Within PBEsol, neutral interstitial fluorine in CaNbSi2O7 [C2] (33-atom cell, μi = μi(pure element)) is found to have an E_form of -3.73 eV.
Within SevenNet-0 (machine-learned potential), a neutral Co vacancy in TaCo2Al5 [I4/mmm] (40-atom cell, from the pure elements) is found to have an E_form of 1.09 eV.
Within PBEsol, a neutral selenium vacancy (site 1 of 2) in In4SbSe3 [I4/mmm] (32-atom cell, μi = μi(pure element)) is found to have an E_form of 1.80 eV.
Within PBEsol, a neutral Rh-on-Te antisite in a sheet of GeRhTe3 (30-atom cell, from the pure elements) (remark: doubtful: a missing or small moment may come from starting with too little spin, or none) is found to have an E_form of 2.76 eV.
A neutral Sb vacancy in Ga4PAs2Sb [P-4m2] (32-atom cell, from the pure elements) was studied in r2SCAN, where its E_form equals 2.89 eV.
A neutral Si interstitial in LaYAuSi3 [Fmmm] (24-atom cell, from the pure elements) was studied in PBEsol, where its E_form equals 2.15 eV.
Within HSE06, a neutral Sr vacancy in Sr2InSn [Fm-3m] (32-atom cell, from the pure elements) (remark: doubtful: it includes the strain energy of another functional's geometry) is found to have an E_form of 1.21 eV.
A neutral cesium vacancy (next to 6 F) in Cs4HF3 [Pm-3m] (32-atom cell, μi = μi(pure element)) was studied in HSE06 (remark: doubtful: it includes the strain energy of another functional's geometry), where its E_form equals 3.63 eV.
Neutral antisite gallium on the yttrium sublattice in Y-Zn-Ga compound YZn6Ga2 [P4/mmm] (36-atom cell, μi = μi(pure element)) was studied in optPBE-vdW (remark: doubtful: it includes the strain energy of another functional's geometry), where its E_form equals 2.86 eV.
Neutral antisite vanadium on the titanium sublattice in titanium vanadium antimonide (TiV5Sb2) [P-4m2] (32-atom cell, μi = μi(pure element)) was studied in r²SCAN+SOC (remark: doubtful: it includes the strain energy of another functional's geometry), where its E_form equals 0.06 eV.
A neutral P vacancy (5-fold site) in Y2Ni4CuP3 [P-4m2] (40-atom cell, from the pure elements) was studied in r2SCAN, where its E_form equals 2.84 eV.
Neutral antisite palladium on the platinum sublattice in Pt-Pd-Ga compound PtPd3Ga4 [R3] (32-atom cell, μi = μi(pure element)) was studied in r2SCAN, where its E_form equals 0.11 eV.
A neutral V vacancy in V2CS [R-3m] (28-atom cell, from the pure elements) was studied in LDA (remark: doubtful: it includes the strain energy of another functional's geometry), where its E_form equals 2.67 eV.
Within LDA, a neutral indium vacancy (next to 1 In and 3 Se) in indium gallium selenide (In2GaSe3) [C2/m] (36-atom cell, μi = μi(pure element)) (remark: doubtful: it includes the strain energy of another functional's geometry) is found to have an E_form of 3.14 eV.
Within MACE-MPA-0 (machine-learned potential), a neutral La vacancy in LaInOSe2 [Aem2] (30-atom cell, from the pure elements) is found to have an E_form of 10.70 eV.
Within WC, a neutral Na-on-Tl antisite (next to 5 K, 1 Na and 6 Tl) in K8Na3Tl13 [R-3m] (24-atom cell, from the pure elements) (remark: doubtful: it includes the strain energy of another functional's geometry) is found to have an E_form of 0.48 eV.
A neutral Mg vacancy (site 3 of 4) in Mg3Y2 [P4/mmm] (40-atom cell, Y-rich) was studied in HSE06 (remark: doubtful: it includes the strain energy of another functional's geometry), where its E_form equals 1.08 eV.
Within SevenNet-l3i5 (machine-learned potential), a neutral Te-on-S antisite (site 1 of 4) in a sheet of Sb6S4Te5 (30-atom cell, from the pure elements) is found to have an E_form of -0.05 eV.
Within PET-OMat-S (machine-learned potential), neutral antisite phosphorus on the palladium sublattice (site 1 of 3) in magnesium palladium phosphide (MgPd3P) [P-1] (30-atom cell, μi = μi(pure element)) is found to have an E_form of 1.32 eV.
Within optB88-vdW, neutral antisite tin on the platinum sublattice (site 3 of 4) in Pt-Sn-Bi compound Pt9Sn2Bi [P4/mmm] (24-atom cell, μi = μi(pure element)) (remark: doubtful: it includes the strain energy of another functional's geometry) is found to have an E_form of 2.77 eV.
Within PBEsol, a neutral palladium vacancy in Ca-Pd-Au-Ag compound Ca4PdAu2Ag [R-3m] (32-atom cell, μi = μi(pure element)) is found to have an E_form of 1.14 eV.
Within PBEsol+D3(BJ), a neutral barium vacancy (14-fold site) in Ba-Ca-In-Al compound Ba4CaInAl5 [P-6m2] (44-atom cell, μi = μi(pure element)) (remark: doubtful: it includes the strain energy of another functional's geometry) is found to have an E_form of 2.39 eV.
Within MS2, neutral antisite tin on the tellurium sublattice in tin ditelluride (SnTe2) [P-3m1] (Te-rich environment, 27 atoms per supercell) (remark: doubtful: it includes the strain energy of another functional's geometry) is found to have an E_form of 0.69 eV.
A neutral sulfur vacancy (next to 2 Mo and 1 Ti) in TiMo3S6Se2 [Pmm2] (24-atom cell, μi = μi(pure element)) was studied in mBEEF (remark: doubtful: it includes the strain energy of another functional's geometry), where its E_form equals 1.82 eV.
Within MACE-MPA-0 (machine-learned potential), neutral antisite nickel on the gold sublattice in Ni-Au-Cu-Sn compound Ni3Au2CuSn6 [P-31m] (36-atom cell, μi = μi(pure element)) is found to have an E_form of 0.07 eV.
A neutral niobium vacancy in Nb-Mo compound NbMo7 [R-3m] (Mo-rich environment, 32 atoms per supercell) was studied in HSE06 (remark: doubtful: it includes the strain energy of another functional's geometry), where its E_form equals 3.93 eV.
A neutral fluorine vacancy (site 2 of 2) in Ba2AgCuTe2F2 [P-4m2] (32-atom cell, μi = μi(pure element)) was studied in PBEsol, where its E_form equals 6.09 eV.
Within PET-OMAD-S (machine-learned potential), neutral interstitial tellurium in copper(I) telluride (Cu2Te) [C2/m] (Cu-rich environment, 24 atoms per supercell) (remark: doubtful: it includes the strain energy of another functional's geometry) is found to have an E_form of 1.75 eV.
Within r2SCAN, a neutral oxygen vacancy (site 4 of 4) in tungsten vanadium iridium oxide (WV2IrO8) [Imm2] (36-atom cell, μi = μi(pure element)) is found to have an E_form of 4.30 eV.
A neutral In vacancy (8-fold site) in Ag7In6 [R-3m] (26-atom cell, Ag-rich) was studied in r²SCAN+SOC (remark: doubtful: it includes the strain energy of another functional's geometry), where its E_form equals 0.52 eV.
Within LDA, a neutral tungsten vacancy (next to 8 W) in Nb-W-Mo compound NbW5Mo2 [I4/mmm] (32-atom cell, μi = μi(pure element)) (remark: doubtful: it includes the strain energy of another functional's geometry) is found to have an E_form of 4.48 eV.
Neutral interstitial magnesium in Ba-Mg-Zn compound BaMg11Zn [C2/m] (52-atom cell, μi = μi(pure element)) was studied in MACE-MPA-0 (machine-learned potential), where its E_form equals 1.18 eV.